Calculated properties

O at an interstitial site in amorphous In-Zn oxide (In:Zn = 1:1 at. ratio), at a site where it rests at charge 0 as a peroxide ion, with O bonded to Zn at 1.99 Å, In at 2.13 Å, Zn at 2.46 Å, and O bonded to Zn at 1.94 Å, In at 2.42 Å, Fermi level at the conduction band minimum, against ½O2 | hybrid DFT (HSE06) (remark: a learned potential made the glass; not checked against measurements, and a related check on crystals missed; one site in one model) | defect formation energy, q = 0 0.93 eV
AlN (space group P63mc), Y on Al's site at the threading edge (a-type) dislocation, Burgers vector 1/3⟨11-20⟩, line along [0001], glide plane (1-100), core structure: 4 ring, one defect per 10.0 Å of line | DFT (r2SCAN) (remark: this method missed its lab check in Si; the clean core has a lower form, which was corrected for) | Eb to the dislocation (q = 0, Eb > 0 attractive) 3.62 eV
amorphous In-Ga oxide (In:Ga = 1:5), Ga atom (bonded to 5 O at 1.85 to 2.32 Å), defect-free, quenched sample 5 | DFT (r2SCAN) (remark: such values missed their lab check; a learned potential made the glass) | ⁷¹Ga C_Q -29.3 MHz | EFG asymmetry parameter η 0.21
amorphous Ga-Zn oxide (Ga:Zn = 2:1), O atom (bonded to 2 Ga and 1 Zn; 3.20 Å from the defect) at interstitial H (charge +1; as a hydroxyl; nearest metals Zn at 2.3 Å, Ga at 2.4 Å, Ga at 2.9 Å, Zn at 3.0 Å and Ga at 3.1 Å) | DFT (r2SCAN) (remark: such values missed their lab check; a learned potential made the glass; includes a lasting rearrangement of the glass) | nuclear quadrupole coupling constant C_Q of ¹⁷O 5.27 MHz | EFG asymmetry parameter η 0.29
V adatom on Ta(110) | DFT (PBEsol) (remark: the same calculation in r2SCAN+rVV10 missed its lab check on metal adatoms) | adatom adsorption energy, E_ads = E(slab+atom) − E(slab) − E(atom) -4.989 eV
ZrSi2 (zirconium disilicide) (space group No. 63), random distribution of Si on the Zr sublattice, Zr-site fraction 18%, overall site fraction 5.9/100 | DFT (PBEsol) (remark: many defects may have changed form on relaxing; not fully relaxed) | volumetric mass density 4.62 g/cm³ | ΔV/V0 vs. the defect-free crystal with equal site count (uncertainty ≥ 0.5 percentage points) 0.2 %
(2×1)-reconstructed Si(100) carrying one H on every dimer atom, etch step I(g) → I (on its neighbour Si), with the surface's Si-Si (the named bond) parted, and Si-H formed (the first reaction of I• near the Si-Si dimer bond of (*Si)2(*SiH)SiI), 1.18 nm^2 surface supercell | rev-vdW-DF2//r²SCAN+rVV10 (remark: not checked against measurements; without the halogen atom's spin-orbit coupling) | energy of the product relative to the separated reactants -0.94 eV
pristine MgO(100), ordered monolayer of the carboxylic acid C11H5F17O2 (R-COOH → RCOO* + H*, R = 1H,1H,2H,2H-perfluorodecyl, H* on a surface anion), Γ = 3.25 molecules nm⁻², 2/cell | BEEF-vdW on rev-vdW-DF2 geometries (remark: not checked against measurements) | monolayer formation energy per molecule from the uncoated substrate and the vapor (negative values favorable) -2.09 eV
bare monoclinic ZrO2(001), etch step HCl(g) → Cl (on 2 Zr) + H (on 1 O), with the surface's O-Zr formed (HCl splitting its H-Cl bond, starting over Zr and O), 1.07 nm² cell | HSE06-D3(BJ)//r²SCAN+rVV10 (remark: the surface is metastable, as it has a lower form) | calculated HOMO–LUMO gap of the thin slab before the step, including surface states 5.05 eV | highest occupied level of the slab relative to the vacuum level before reaction -8.05 eV | position of the slab's lowest empty level prior to reaction, with the vacuum level set to zero -3.00 eV | calculated E_gap (thin slab, incl. surface states, products adsorbed) 4.75 eV
gas-phase abstraction from Zn(C2H5)2 by NH2 to form Zn(C2H4)(C2H5) and NH3 | transition-state theory with Eckart tunneling on ωB97M-V//ωB97X-D3(BJ) (remark: overstated, as the saddle lies below the reactants) | log10 k at 100 °C (high-pressure limit, k in cm³ molecule⁻¹ s⁻¹) -10.9 | log10 k at 200 °C (high-pressure limit, k in cm³ molecule⁻¹ s⁻¹) -11.4 | log10 k at 300 °C (high-pressure limit, k in cm³ molecule⁻¹ s⁻¹) -11.7 | log10 k at 400 °C (high-pressure limit, k in cm³ molecule⁻¹ s⁻¹) -11.9
the reaction CH3CH2I* → C2H5* + I* on Mo(110) precovered with 1.7 C6H6 per nm², 1.75 nm² cell | rev-vdW-DF2 (remark: this method missed its lab check on clean surfaces' barriers; any barrier to entering the layer is left out; further bonds break past the saddle) | ETS − E(gas-phase reactant) -1.30 eV
InP (F-43m) with C replacing 1.56% of the In atoms (3.1×10²⁰ cm⁻³), dopants neutral and periodically arranged, cell fixed at undoped r2SCAN+rVV10, Wyckoff site symmetry 3m, no SOC | DFT (r2SCAN) (remark: not checked against measurements; another form is close in energy, and other methods may prefer it) | dopant-induced shift of the lowest split conduction-band-edge level in the minority spin channel -0.177 eV | minority-spin spectral weight of the lowest CBM sublevel 61 % | energy shift on doping of the second-lowest component of the split conduction band minimum in the minority-spin channel 0.044 eV | spectral weight of the second-lowest minority-spin level derived from the conduction-band edge 17 % | ΔE on doping of the third-lowest level into which the CB edge splits, minority spin 0.427 eV | SW of the third-lowest conduction-band-edge sublevel, minority spin 18 %
the product complex of the gas-phase ligand exchange HfCl4 + Ga(CH3)3 → Hf(CH3)Cl3 + Ga(CH3)2Cl, singlet | r²SCAN-D4//ωB97X-D3(BJ) (remark: not checked against measurements) | relative enthalpy at 298 K (vs. separated reactants) -48.9 kJ/mol
4H-SiC (space group P63mc), interstitial Ti, 4H polytype, charge +4, atom: Ti with 6 C at 1.97 to 2.44 Å and 6 Si at 2.33 to 2.48 Å, part of the defect | HSE06 ΔSCF on r²SCAN geometries (remark: such values missed their lab check, which had only other elements) | Ti 2p core-level binding energy shift relative to substitutional Ti on the Si site in charge state 0 2.07 eV
reaction MoH2Cp2* → MoH2(cyclo[CCHCHCHCH])(Cp)* + H* on Si-terminated tetragonal MoSi2(112) precovered with 7.3 H per nm², cell cross-section 1.65 nm^2 | harmonic transition-state theory on optB88-vdW//rev-vdW-DF2 (remark: the same calculation in rev-vdW-DF2 missed its lab check on clean surfaces' barriers; the surface itself rearranges; may be too fast, as any rise to the separated fragments isn't counted) | log10 kf(200 °C) in s⁻¹ -0.3 | log10 kf(300 °C) in s⁻¹ 1.8 | log10 kf(400 °C) in s⁻¹ 3.3
NbSi2 (niobium disilicide) (space group No. 180), vanadium substituting for Si | optB86b-vdW on r²SCAN geometries (remark: not checked against measurements) | defect formation energy of dissolved V, chemical potentials fixed by bulk V and bulk Si 1.53 eV
zinc-blende InP (space group F-43m), Ru on In's site, charge +1 | DFT (r2SCAN) | 4-atom average of the P net atomic charge (Bader) at 2.3 Å from the defect center -0.58 e | 11-atom average of the In net atomic charge (Bader) at 4.1 Å from the defect center 0.81 e
bare rutile SnO2(110), ordered monolayer of the thiol C7H8S (R-SH → RS* + H*, R = benzyl, H* on a surface anion), 4.66 molecules per nm², 2 per cell | rev-vdW-DF2 (remark: this kind of calculation missed its lab check; sensitive to the slab's thickness; such changes were mostly too negative; may be far off, as the layer closes the slab's gap) | coating-induced vacuum level shift without band bending -2.74 eV
cobalt grain-boundary diffusion along the CSL Σ5 (310)[001] symmetric tilt boundary in face-centred cubic rhodium | DFT (r2SCAN) (remark: this method missed its lab check; may depend on the cell's width) | Co interstitial(cy) migration barrier along [001] 1.47 eV | Co interstitial(cy) migration barrier along [1-30] 1.06 eV
TiN (titanium mononitride) (space group No. 225), ordered alloy with B substituting for 1 of 8 N atoms, neutral Ti8N7B cell of symmetry Fm-3m, in tension along [100], other stresses relaxed | DFT (r2SCAN) | relative change in volume ΔV/V0 under 15% tensile strain 10.0 % | relative change in volume ΔV/V0 under 17.5% tensile strain 11.7 % | relative change in volume ΔV/V0 under 20% tensile strain 13.4 %
transition state 1 of the In(NH2)2(NH3)-NHIn(NH2)2(NH3) + HF2⁻ reaction in water (In–N scission, cluster model of InN), 3 further explicit waters, etchant at 1 mol/L, a path on which the metal first binds the new group; at this point: In-F forms | ωB97M-V/SMD//B3LYP-D4 | Wiberg bond index of the In–N bond to the leaving group 0.46 | intrinsic atomic orbital (IAO) charge on the In center 1.44 e | IAO charge q(N) of the leaving atom -1.00 e | In-F Wiberg bond order (forming bond) 0.13
HfSiO4 (space group I41/amd), F on O's site next to P on Si's site, charge +1, spin 1/2, about Cs symmetry, nucleus: O with 1 Si at 1.65 Å and 2 Hf at 2.16 to 2.24 Å, 2.57 Å from the atom with the most spin | hybrid DFT (HSE06) (remark: this charge is never the stable one) | oxygen-17 hyperfine interaction tensor eigenvalue closest to zero -25.1 MHz | ¹⁷O principal hyperfine coupling constant (middle by magnitude) -25.2 MHz | ¹⁷O HFC principal value Aii (greatest in magnitude) -55.8 MHz | core-polarization contribution to the ¹⁷O isotropic hyperfine coupling constant 7.64 MHz
pristine (0001) facet of hexagonal-phase La2O3, surface O atom (bonded to O and 4 La; 2.2 Å below the adsorbate-free surface's top heavy atom) beside reacted F2 (split into 2 × F (on La)), coverage = 0.83/nm2 | HSE06 ΔSCF on r²SCAN+rVV10 geometries (remark: its lab check passed, but had no case like this; the substrate's O line converged slowly; other products may be lower; a little less sure, as it converged slowly) | EB(O 1s) − EB(substrate O 1s) 3.16 eV
structurally distorted (100)-oriented cubic TaN with a bare surface, surface Ta atom (bonded to 5 N, and to F of the adsorbate; 0.6 Å below the adsorbate-free surface's top heavy atom; one of 3 alike) beside intact adsorbed WF6, coverage = 0.65/nm2 | PBEsol ΔSCF on r²SCAN+rVV10 geometries (remark: its lab check passed, but had no case like this; the thin slab distorts; the surface is metastable, as it has a lower form; a lower magnetic state wasn't used; the slab is probably too thin, so it may be 0.4 eV off; a bond of the surface opens) | EB(Ta 4f7/2) − EB(substrate Ta 4f7/2) 0.04 eV